Q: What does rVV10 give for 2H-WS2?
A: The lowest optical phonon frequency at Γ (imaginary shown as negative) is 23.97 1/cm.

Task: estimate the PET-OMat-S (machine-learned potential) result for Ge3C (P3m1, No. 156).
Answer: lowest optical phonon frequency at Γ (imaginary shown as negative) 74.79 1/cm

Q: What does MACE-MPA-0 (machine-learned potential) give for NbVC (P4/nmm, No. 129)?
A: The lowest optical phonon frequency at Γ (imaginary shown as negative) is 157.2 1/cm.

Q: What does PET-OMat-S (machine-learned potential) give for ZnSiP2 (P3m1)?
A: The lowest optical phonon frequency at Γ (imaginary shown as negative) is 84.33 1/cm.

Q: What does MACE-MPA-0 (machine-learned potential) give for WZrSi2 (Pmc21)?
A: The lowest optical phonon frequency at Γ (imaginary shown as negative) is 39.33 1/cm.

Task: estimate the GGA-PBE result for a freestanding sheet of HfS2 (uniaxial strain of +3% in the sheet plane, transverse to the shortest primitive vector).
Answer: lowest optical phonon frequency at Γ (imaginary shown as negative) 136.8 1/cm

Task: estimate the SevenNet-0 (machine-learned potential) result for ZrNbMn (Imma) (remark: doubtful: it relaxed to a cell whose proportions differ from the given one's by over 8%).
Answer: lowest optical phonon frequency at Γ (imaginary shown as negative) -38.50 1/cm

Q: What does MEAM (force field) give for Mn3Fe2Ni (Pmm2, No. 25)?
A: The lowest optical phonon frequency at Γ (imaginary shown as negative) is 73.25 1/cm.

Task: estimate the SevenNet-l3i5+D3(BJ) (machine-learned potential) result for ordered K0.5Na0.5O4I (R-3m, No. 166).
Answer: lowest optical phonon frequency at Γ (imaginary shown as negative) 39.32 1/cm

Task: estimate the GGA-PBEsol result for HgMg2SeTe2 (P3m1) (+2.4% biaxial strain in the (0001) plane, other dimensions held).
Answer: lowest optical phonon frequency at Γ (imaginary shown as negative) 24.84 1/cm

Q: What does GGA-PBEsol give for HgZnSe2 (P3m1) (+2% uniaxial strain along [0001], other dimensions held)?
A: The lowest optical phonon frequency at Γ (imaginary shown as negative) is 31.60 1/cm.

Task: estimate the PET-MAD-S 1.6 (machine-learned potential) result for TiMoN2 (P-6m2, No. 187).
Answer: lowest optical phonon frequency at Γ (imaginary shown as negative) 191.9 1/cm